First-principles data

crystal & space group & system & theory & remark & result \\
\hline
NpPt3 & P63/mmc & neutral Np vacancy (site 1 of 2), 32-atom cell, Np-rich & r²SCAN-L & doubtful: it includes the strain energy of another functional's geometry & defect formation enthalpy ΔH$_{f}$ 5.3 eV \\
LaZn$_{5}$Ga$_{2}$ & Immm & (100) slab, 10.1 Å thick layer & DFT-PBEsol & doubtful & near-Fermi-level density of states (DOS, window half-width ≈ 0.2 eV) 0.437 states/eV per atom \\
ZrCu5 & P6/mmm & neutral Cu vacancy (12-fold site), 36-atom cell & TM & - & near-Fermi-level density of states (DOS, window half-width ≈ 0.4 eV) 0.718 states/eV per atom \\
Ir$_{2}$Cu$_{3}$ & R-3m & (10-11) slab, 9.2 Å thick layer & DFT-PBEsol & - & surface energy 2.5 J m⁻² \\
MgLa$_{4}$Zn & P4/mmm & tin atom occupying a magnesium lattice site (Sn$_{Mg}$), 1 out of 4 & r²SCAN+D3(BJ)+SOC & - & near-Fermi-level density of states (DOS, window half-width ≈ 0.4 eV) 1.150 states/eV per atom \\
Rh2Al3 & P-3m1 & (10-10) surface, 10.8 Å film & HISS & - & calculated VBM–CBM gap 0.0 eV \\
Al2Mo5 & R-3m & - & DFT-HSE06 & - & volume per atom 15 Å³ per atom \\
Ti5Co6Cu & C2/m & neutral Co vacancy (14-fold site), 24-atom cell, from the pure elements & DFT (LDA) & doubtful: it includes the strain energy of another functional's geometry & defect formation enthalpy ΔH$_{f}$ 1.6 eV \\
TiPtAuCu & I-4m2 & (100) slab, 5.8 Å thick layer & r²SCAN+SOC & - & near-Fermi-level density of states (DOS, window half-width ≈ 0.2 eV) 0.929 states/eV per atom \\
TaPt2SSe5 & Cm & sheet, 2 layers & r²SCAN+D3(BJ) & - & energy of cleavage 0.4 J m⁻² \\
Mg$_{5}$VO$_{6}$ & C2/m & neutral fluorine interstitial defect (F$_{i}$), supercell of 36 atoms & TASK & - & total spin moment per cell 8.015 Bohr magnetons; highest spin magnetic moment among all atomic sites 2.712 Bohr magnetons \\
Y$_{3}$Au$_{2}$Ag$_{3}$ & P-62m & (10-10) slab, 19.1 Å thick layer & r²SCAN+SOC & - & near-Fermi-level density of states (DOS, window half-width ≈ 0.2 eV) 0.615 states/eV per atom \\